Simulation summary

C12H7N3OS (space group Cc) | r²SCAN+rVV10 | N 2p electron count per atom (filled states) 3.4 | mean energy of the filled nitrogen 2p states measured from the valence band edge -3.73 eV | S 3p electron count per atom (filled states) 3.8 | mean energy of the filled sulfur 3p states measured from the valence band edge -3.09 eV
C5H16N2O10Te2V2 (space group P-1) | r²SCAN+U+rVV10 | N 2p electron count per atom (filled states) 4.0 | mean energy of the filled nitrogen 2p states measured from the valence band edge -6.81 eV | H 1s electron count per atom (filled states) 0.6 | mean energy of the filled hydrogen 1s states measured from the valence band edge -5.16 eV | V 3d electron count per atom (filled states) 2.9 | mean energy of the filled vanadium 3d states measured from the valence band edge -2.98 eV
α-PbNi(SeO₃)₂ | r²SCAN+U | Pb 6s electron count per atom (filled states) 1.9 | mean energy of the filled lead 6s states measured from the valence band edge -5.43 eV | Pb 6p electron count per atom (filled states) 0.9 | mean energy of the filled lead 6p states measured from the valence band edge -3.22 eV | Ni 3d electron count per atom (filled states) 8.2 | mean energy of the filled nickel 3d states measured from the valence band edge -2.39 eV
K₂PbCu₂Br₆ (space group C2/m) | r²SCAN+rVV10 | K 3p electron count per atom (filled states) 6.0 | mean energy of the filled potassium 3p states measured from the valence band edge -13.65 eV | Pb 6s electron count per atom (filled states) 2.0 | mean energy of the filled lead 6s states measured from the valence band edge -7.56 eV | Pb 6p electron count per atom (filled states) 1.4 | Cu 3d electron count per atom (filled states) 9.8
C₂₅H₃₀Cl₂FeN₆O₈ (space group P1) | r²SCAN+rVV10 | N 2p electron count per atom (filled states) 3.4 | mean energy of the filled nitrogen 2p states measured from the valence band edge -5.52 eV | H 1s electron count per atom (filled states) 0.6 | mean energy of the filled hydrogen 1s states measured from the valence band edge -6.14 eV | Fe 3d electron count per atom (filled states) 6.6 | mean energy of the filled iron 3d states measured from the valence band edge -0.74 eV
ordered Cs₁.₅K₀.₅ZnH₄ (space group P-3m1) | r²SCAN | H 1s electron count per atom (filled states) 1.6 | mean energy of the filled hydrogen 1s states measured from the valence band edge -1.27 eV
BaPt₂SnSb (space group P4/nmm) | r²SCAN | Sn 5p electron count per atom (filled states) 2.9 | occupied Sn 5p band center relative to the Fermi level -3.12 eV | Sb 5s electron count per atom (filled states) 1.7 | occupied Sb 5s band center relative to the Fermi level -9.91 eV | Sb 5p electron count per atom (filled states) 3.6 | occupied Sb 5p band center relative to the Fermi level -3.72 eV
Ag₂Zn₂Ga₇ (space group C2/c) | r²SCAN | Ag 4d electron count per atom (filled states) 9.8 | occupied Ag 4d band center relative to the Fermi level -5.28 eV | Zn 3d electron count per atom (filled states) 9.9 | occupied Zn 3d band center relative to the Fermi level -7.83 eV | Ga 4s electron count per atom (filled states) 1.2 | occupied Ga 4s band center relative to the Fermi level -6.28 eV
TlCrPuO6 (space group P-31c) | r²SCAN+U | Pu 6d electron count per atom (filled states) 1.5 | mean energy of the filled plutonium 6d states measured from the valence band edge -4.32 eV | Pu 5f electron count per atom (filled states) 4.7 | mean energy of the filled plutonium 5f states measured from the valence band edge -2.30 eV | O 2p electron count per atom (filled states) 4.7 | mean energy of the filled oxygen 2p states measured from the valence band edge -3.25 eV
Fe2CoPdPt4 (space group P4mm) | r²SCAN | Pt 5d electron count per atom (filled states) 9.0 | occupied Pt 5d band center relative to the Fermi level -3.61 eV
Mg₅Au₃ (space group I4/mcm) | r²SCAN | Au 5d electron count per atom (filled states) 9.8 | occupied Au 5d band center relative to the Fermi level -5.12 eV
YPt₂Ga₃ (space group P6/mmm) | r²SCAN | Ga 4p electron count per atom (filled states) 2.3 | occupied Ga 4p band center relative to the Fermi level -4.19 eV
Bi3ScMo2O12 (space group C2/c) | r²SCAN | Mo 4d electron count per atom (filled states) 3.4 | mean energy of the filled molybdenum 4d states measured from the valence band edge -4.36 eV | O 2p electron count per atom (filled states) 4.9 | mean energy of the filled oxygen 2p states measured from the valence band edge -2.57 eV
YIrPdGe₂ (space group I-4m2) | r²SCAN | Y 4d electron count per atom (filled states) 2.0 | occupied Y 4d band center relative to the Fermi level -2.85 eV | Ir 5d electron count per atom (filled states) 8.1 | occupied Ir 5d band center relative to the Fermi level -3.18 eV | Pd 4d electron count per atom (filled states) 9.2 | occupied Pd 4d band center relative to the Fermi level -4.09 eV
RbInP2Se7 (space group C2) | r²SCAN+rVV10 | Se 4p electron count per atom (filled states) 4.4 | mean energy of the filled selenium 4p states measured from the valence band edge -2.31 eV
Y₄V₂Zn₃C₃ (space group C2/c) | r²SCAN | Y 4d electron count per atom (filled states) 2.2 | V 3d electron count per atom (filled states) 3.8 | occupied V 3d band center relative to the Fermi level -2.02 eV | Zn 3d electron count per atom (filled states) 9.9 | occupied Zn 3d band center relative to the Fermi level -7.22 eV | C 2p electron count per atom (filled states) 3.3